| crystal | space group | system | theory | remark | result |
|---|---|---|---|---|---|
| Ti4Al3 | I4/mmm | fixed V4Al3 cell | HSE12s | - | DOS within ~0.2 eV of EF 0.677 states/eV per atom |
| Ti3TaAl2N2 | P3m1 | - | OFR2 | - | DOS within ~0.2 eV of EF 0.432 states/eV per atom |
| PbSTe | P63mc | fixed SnSTe cell | SCAN+rVV10 | - | DOS within ~0.2 eV of EF 0.779 states/eV per atom |
| Ba2SrMg | P4/mmm | - | rMS-RPBEl | - | DOS within ~0.2 eV of EF 1.225 states/eV per atom; average electron speed at the Fermi level 2.613 10⁵ m/s |
| Ru2NiCu | R-3m | - | AM05 | - | DOS within ~0.2 eV of EF 1.273 states/eV per atom; average electron speed at the Fermi level 3.171 10⁵ m/s |
| NaZr2BiTe2 | R-3m | - | HSE06 hybrid DFT | - | DOS within ~0.2 eV of EF 0.295 states/eV per atom |
| Hf2Zr2CN3 | Pmmm | - | r2SCAN meta-GGA | - | DOS within ~0.2 eV of EF 0.293 states/eV per atom |
| PtIr3 | Cmmm | - | DFT (PBEsol) | - | DOS within ~0.2 eV of EF 1.182 states/eV per atom; average electron speed at the Fermi level 4.648 10⁵ m/s; direction-averaged Drude plasma frequency 8.728 eV; direction-averaged resistivity scaling figure of merit (ρ0λ) 4.201 10⁻¹⁶ Ω m² |
| Ni3Ag3Sn2 | P-6m2 | - | WC | - | DOS within ~0.2 eV of EF 0.615 states/eV per atom |
| ZrRuCoSi2 | I-4m2 | - | HISS | - | DOS within ~0.2 eV of EF 0.305 states/eV per atom |
| InGa3P2Sb2 | P3m1 | -1.5% biaxial strain in the (0001) plane | optB88-vdW | - | DOS within ~0.2 eV of EF 0.047 states/eV per atom |
| HfTe2 | P-3m1 | under an applied pressure of 1 GPa | DFT-LDA | - | DOS within ~0.2 eV of EF 0.319 states/eV per atom; average electron speed at the Fermi level 5.875 10⁵ m/s |
| Hf3TaN3 | R3m | - | optB86b-vdW | - | DOS within ~0.2 eV of EF 0.462 states/eV per atom |
| PdCuO2 | C2/m | fixed PdAgO2 cell | DFT (PBEsol) | - | DOS within ~0.2 eV of EF 0.306 states/eV per atom |
| Au8Sn | I4/mmm | - | SOGGA | doubtful | DOS within ~0.2 eV of EF 0.290 states/eV per atom |
| 1T-SiTe2 | - | +1.2% (0001) biaxial strain | HSE06 hybrid DFT | - | DOS within ~0.2 eV of EF 0.321 states/eV per atom; average electron speed at the Fermi level 4.915 10⁵ m/s |
| TiNb2CN2 | Amm2 | - | LAK | - | DOS within ~0.2 eV of EF 0.690 states/eV per atom |
| ZrV2S5Se | Cm | - | rVV10 | - | DOS within ~0.2 eV of EF 0.454 states/eV per atom; DOS spin polarization near EF 75.33 %; VRH shear modulus G 22.42 GPa; Young's modulus (Voigt–Reuss–Hill average) 56.44 GPa; highest spin moment of any atom 1.000 Bohr magnetons; Hill-averaged Poisson ratio 0.259 |
| ScAlSi | P-62m | - | r2SCAN meta-GGA | - | DOS within ~0.2 eV of EF 0.402 states/eV per atom |
| Sc3CuIn2Al3 | P-62m | - | r2SCAN meta-GGA | - | DOS within ~0.2 eV of EF 0.484 states/eV per atom |
| CaPd2AgZn2 | P-3m1 | - | HSE06 hybrid DFT | - | DOS within ~0.2 eV of EF 0.307 states/eV per atom; VRH shear modulus G 23.89 GPa; Young's modulus (Voigt–Reuss–Hill average) 64.04 GPa; C11 130.2 GPa; C12 84.01 GPa; C13 41.39 GPa |
| Rh2AlSi2 | P-3m1 | - | r2SCAN meta-GGA | - | DOS within ~0.2 eV of EF 0.235 states/eV per atom |
| ScTiP | P4/nmm | - | HSE06 hybrid DFT | - | DOS within ~0.2 eV of EF 0.664 states/eV per atom |
| Ba2TiNbO6 | Fm-3m | under an applied pressure of 6 GPa | HSE06 hybrid DFT | - | DOS within ~0.2 eV of EF 0.181 states/eV per atom |
| RuAl | Pm | - | DFT-LDA | - | DOS within ~0.2 eV of EF 0.619 states/eV per atom |
| Li3Ga | Fm-3m | - | r2SCAN meta-GGA | - | DOS within ~0.2 eV of EF 0.375 states/eV per atom; average electron speed at the Fermi level 8.586 10⁵ m/s |
| SrPd2GeP | I4mm | - | r2SCAN meta-GGA | - | DOS within ~0.2 eV of EF 0.422 states/eV per atom; direction-averaged Drude plasma frequency 4.691 eV; in-plane Drude plasma frequency 4.159 eV; c-axis unscreened plasma energy 5.606 eV; direction-averaged resistivity scaling figure of merit (ρ0λ) 14.52 10⁻¹⁶ Ω m²; ρλ perpendicular to the c-axis 17.41 10⁻¹⁶ Ω m² |
| Sr2PtAl | Amm2 | - | BEEF-vdW | - | DOS within ~0.2 eV of EF 0.661 states/eV per atom; average electron speed at the Fermi level 4.192 10⁵ m/s |
| In4Sb2S3 | P-3m1 | - | DFT-LDA | - | DOS within ~0.2 eV of EF 0.383 states/eV per atom |
| Z-phase TaCrN | - | +1% biaxial strain in (100), no Poisson relaxation | r2SCAN meta-GGA | - | DOS within ~0.2 eV of EF 0.344 states/eV per atom; strain energy 4.856 meV atom⁻¹; average of the two in-plane principal stresses (tension taken as positive) 6.859 GPa |
| MnNi7 | Fm-3m | -1.5% biaxial strain in the (001) plane | r²SCAN+rVV10 | - | DOS within ~0.2 eV of EF 0.882 states/eV per atom; DOS spin polarization near EF -68.26 %; highest spin moment of any atom 3.520 Bohr magnetons; strain energy 4.231 meV atom⁻¹; average of the two in-plane principal stresses (tension taken as positive) -4.539 GPa |
| LaPdMnGe2 | I-4m2 | under an applied pressure of 10 GPa | PBEsol+SOC | - | DOS within ~0.2 eV of EF 0.602 states/eV per atom; highest spin moment of any atom 3.124 Bohr magnetons; maximum absolute local orbital moment 0.009 Bohr magnetons |